| crystal | space group | case | theory | remark | result |
|---|---|---|---|---|---|
| NaSn<sub>3</sub> | Pm-3m, No. 221 | uniaxial strain ε = +2.4% along [001] | PBEsol | - | average DOS within approximately ±0.2 eV of the Fermi level 0.434 states/eV per atom; uniaxial stress σ (positive in tension) 0.535 GPa |
| La2FeAlO6 | P4/mmm | - | PBEsol | - | average DOS within approximately ±0.2 eV of the Fermi level 0.250 states/eV per atom; spin polarisation of the electronic states near the Fermi level -56.74 %; largest atomic spin magnetic moment 1.941 Bohr magnetons |
| SrFeSO<sub>2</sub> | P4/mmm, No. 123 | - | PBEsol | - | average DOS within approximately ±0.2 eV of the Fermi level 0.332 states/eV per atom; spin polarisation of the electronic states near the Fermi level -41.44 %; largest atomic spin magnetic moment 2.741 Bohr magnetons |
| ZrTaCN | P4/mmm | - | PBEsol | - | average DOS within approximately ±0.2 eV of the Fermi level 0.316 states/eV per atom; average Fermi velocity 8.893 10⁵ m/s; modulus of rigidity (Hill average) 192.9 GPa; VRH-averaged elastic modulus E 475.7 GPa; second-order elastic constant C<sub>11</sub> 503.3 GPa; second-order elastic constant C<sub>12</sub> 251.1 GPa |
| Y<sub>2</sub>PICl<sub>2</sub> | Pmmm, No. 47 | keeping the Y<sub>2</sub>PBrCl<sub>2</sub> lattice | PBEsol | - | average DOS within approximately ±0.2 eV of the Fermi level 0.225 states/eV per atom |
| LaNi2Si3 | P6/mmm | - | PBE | - | average DOS within approximately ±0.2 eV of the Fermi level 0.468 states/eV per atom |
| DyNbS<sub>4</sub> | I-4m2, No. 119 | at a pressure of 3 GPa | PBE | doubtful | average DOS within approximately ±0.2 eV of the Fermi level 2.035 states/eV per atom |
| B2 WMo | Pm-3m | started as CsCl type | r2SCAN | - | average DOS within approximately ±0.2 eV of the Fermi level 0.485 states/eV per atom |